Formula & Space group & System & Functional & Remark & Result & measured \\
\hline
SnHfO3 & R3m & - & r²SCAN & - & calculated smallest direct gap 3.187 eV & - \\
SrLaAgIn & F-43m & - & GGA-PBEsol & - & volume 29 Å³ per atom & - \\
Co2Sn3Pb & Fmm2 & 6 GPa & r²SCAN & - & longest distance from Pb to its first shell of neighbours 3.395 Å; change in volume -4.896 % & - \\
CdNi2Ga & P4/mmm & on the lattice of MgNi2Ga & r2SCAN+rVV10 & - & calculated band gap 0.0 eV & - \\
MgAlSiN3 & P2_1 & - & PET-MAD-S 1.6 (machine-learned potential) & - & bulk modulus 177 GPa & - \\
NiHgF6 & R-3 & - & GGA-PBEsol & doubtful & static dielectric constant 10 & - \\
VO2 & Fm-3m & - & SCAN+rVV10 & - & formation energy -2.4 eV per atom & V2O4 (alpha, P21/c): formation enthalpy = -1427.2 kJ/mol (298 K) \\
zinc aluminate & Cmcm & - & GGA-PBEsol & - & static dielectric constant 16 & ZnAl2O4 (spinel, Fd-3m): static permittivity = 8.5 (ceramic, microwave frequency) \\